{"compound": "Tl3BiNp2S6", "space_group": "C2/m, monoclinic", "method": "r2SCAN+rVV10", "E_form [eV per atom]": -1.16}
{"compound": "CuMg31O32", "space_group": "P4/mmm, tetragonal", "method": "r2SCAN+U", "E_form [eV per atom]": -2.97}
{"compound": "Sr3Pd4Sn2", "space_group": "C2/m, monoclinic", "method": "r2SCAN", "E_form [eV per atom]": -0.75}
{"compound": "Sc11Fe4In9", "space_group": "Cmmm", "method": "r2SCAN", "E_form [eV per atom]": -0.40}
{"compound": "Hf2N2Se", "space_group": "P-3m1", "method": "r2SCAN", "E_form [eV per atom]": -1.88}
{"compound": "Pd6AuZn5", "space_group": "Immm, orthorhombic", "method": "r2SCAN", "E_form [eV per atom]": -0.54}
{"compound": "NaSrPuCl6", "space_group": "P-31c, trigonal", "method": "r2SCAN+U", "E_form [eV per atom]": -2.47}
{"compound": "Ta6W5Rh", "space_group": "Immm", "method": "r2SCAN", "E_form [eV per atom]": -0.19}
{"compound": "C18H13Cl2NO3", "space_group": "P-1, triclinic", "method": "r2SCAN+rVV10", "E_form [eV per atom]": -0.17}
{"compound": "LaPd4CuIn2", "space_group": "R-3m, rhombohedral", "method": "r2SCAN", "E_form [eV per atom]": -0.59}
{"compound": "Li3CuI4", "space_group": "I-42m", "method": "r2SCAN+rVV10", "E_form [eV per atom]": -1.05}
{"compound": "HfPd2Ga2", "space_group": "Pmmn, orthorhombic", "method": "r2SCAN", "E_form [eV per atom]": -0.61}
{"compound": "SrAu5Sb2", "space_group": "Immm, orthorhombic", "method": "r2SCAN", "E_form [eV per atom]": -0.33}
{"compound": "GaSnIrS2", "space_group": "Cm, monoclinic", "method": "r2SCAN", "E_form [eV per atom]": -0.56}
{"compound": "SnTe3O8", "space_group": "Ia-3, cubic", "observed": "formation enthalpy -1613.7 kJ/mol (cubic, 296 K, Knudsen effusion mass spectrometry)", "method": "r2SCAN", "E_form [eV per atom]": -1.28}
{"compound": "CsBi2Cl7", "space_group": "Cmmm", "method": "r2SCAN+rVV10", "E_form [eV per atom]": -1.46}
{"compound": "NiPt6Al2", "space_group": "Fmmm, orthorhombic", "method": "r2SCAN", "E_form [eV per atom]": -0.66}
{"compound": "SrMg4Sn3", "space_group": "P4/mmm, tetragonal", "method": "r2SCAN", "E_form [eV per atom]": -0.41}
{"compound": "HfTe2", "space_group": "R-3m, rhombohedral", "method": "r2SCAN+rVV10", "E_form [eV per atom]": -0.97}
{"compound": "Ca2Ni3RhP4", "space_group": "P-4m2, tetragonal", "method": "r2SCAN", "E_form [eV per atom]": -0.91}
{"compound": "Li4Sm3DyTe8", "space_group": "R-3m, rhombohedral", "method": "r2SCAN+rVV10", "E_form [eV per atom]": -1.53}
{"compound": "La2IrGe3", "space_group": "Pmm2", "method": "r2SCAN", "E_form [eV per atom]": -0.89}
{"compound": "CsCaTaS4", "space_group": "P21/m, monoclinic", "method": "r2SCAN+rVV10", "E_form [eV per atom]": -1.65}
{"compound": "Ra2ReF8", "space_group": "C2/m, monoclinic", "method": "r2SCAN", "E_form [eV per atom]": -3.31}